Task: estimate the PBE0-D3(BJ)/SMD//B3LYP-D4 with no outer waters result for the aqueous conversion of [Ti(C6H6O7)(OH)(H2O)2]⁺ (distorted octahedral, singlet, ligand bound by 1 alcohol O and 2 carboxyl O, protonated at carboxyl O ×2) to [TiO(C6H7O7)(H2O)2]⁺ (octahedral, singlet, ligand bound by 1 alcohol OH and 2 carboxyl O, protonated at carboxyl O ×2 and coordinated alcohol O) (balanced by liquid water; ligand, in any protonation state: citrate) (remark: not checked against measurements).
Answer: standard ΔG at 25 °C 16.9 kJ/mol

Task: estimate the ωB97M-V/SMD//B3LYP-D4 with no outer waters result for the aqueous conversion of [CuF3(H2O)3] (octahedral, triplet) to [CuF3(H2O)2] (square pyramidal, singlet) (balanced by liquid water) (remark: not checked against measurements).
Answer: standard ΔG at 25 °C 21.8 kJ/mol

Q: What does PBE0-D3(BJ)/SMD//B3LYP-D4 with no outer waters give for the aqueous conversion of [RuO2(H2PO4)(OH)(H2O)] (trigonal bipyramidal, singlet, ligand bound by 1 phosphoryl O, protonated at phosphoryl O ×2) to [RuO(HPO4)(OH)2] (square pyramidal, singlet, ligand bound by 2 phosphoryl O, protonated at phosphoryl O) (balanced by liquid water; ligand, in any protonation state: phosphate) (remark: not checked against measurements; a closed shell was kept, though an open one is lower)?
A: The standard ΔG at 25 °C is 5.2 kJ/mol.

Task: estimate the r2SCAN-D4/SMD//B3LYP-D4 with no outer waters result for the aqueous conversion of [Y(C2H4NO2)2(H2O)4]⁺ (dodecahedral, singlet, ligand bound by 2 amine N and 2 carboxyl O) to [Y(C2H4NO2)2(H2O)5]⁺ (capped square antiprismatic, singlet, ligand bound by 2 amine N and 2 carboxyl O) (balanced by liquid water; ligand, in any protonation state: glycinate) (remark: not checked against measurements).
Answer: standard ΔG at 25 °C 18.1 kJ/mol